Computed values

4H-SiC, complex formed by a phosphorus substitutional on silicon and a silicon-site vacancy (P_Si–V_Si), 4H polytype, charge 0, spin 3/2, on the hexagonal site of Si and the quasi-cubic site of Si, about Cs symmetry, nucleus: C with 3 Si at 1.84 Å, 3.38 Å from the atom with the most spin, mean of 2 alike / hybrid DFT (HSE06) / smallest-magnitude principal value of the ¹³C hyperfine tensor: 24.5 MHz / A(¹³C) principal value (second largest in magnitude): 24.5 MHz / ¹³C hyperfine tensor eigenvalue with the largest absolute value: 81.1 MHz / core-polarization contribution to the ¹³C isotropic hyperfine coupling constant: -21.6 MHz